Calculated properties

According to r2SCAN+rVV10, tetragonal ordered Mg₀.₅Cd₀.₅Te [P4̄m2, no. 115] has a net spin moment of 0.00 μ_B/atom.

According to r2SCAN+rVV10, rhombohedral Na₁₆Hg₃Te₈ [R3̄m, no. 166] has a bulk modulus B of 21 GPa.

At the r²SCAN level, a (112̄0)-oriented rhombohedral ordered Mg₁₂InTe₆.₅Se₆.₅ surface [R3, no. 146] shows a surface energy of 0.49 J m-2.

At the GGA-PBEsol level, cubic Ti₃VIr₂O [Fd3̄m, no. 227] shows a ρ_calc of 10.61 g cm⁻³, a formation energy with respect to competing phases of 37 meV atom⁻¹ and a density of states at the Fermi level of 0.71 per eV per atom.

At the r²SCAN level, a (011̄1)-oriented trigonal Ba₄Sr₄Ca₄H₅F₁₉ surface [P3m1, no. 156] shows a surface energy of 0.43 J m-2.

According to r2SCAN+rVV10, the (010) surface of GeSi17C18 [Cm] has an electron affinity (semilocal DFT) of 3.38 eV and an E_vac − E_VBM (semilocal DFT) of 6.02 eV.

At the r²SCAN level, triclinic GdBeBO₄ [P1, no. 1] (remark: the magnetic order is undecided) shows a net spin moment of 0.00 μ_B/atom.

According to DD-r2SCANH, trigonal Dy₂O₂(CN₂) [P3̄m1, no. 164] (remark: 4f levels left out) has a calculated band gap of 6.15 eV.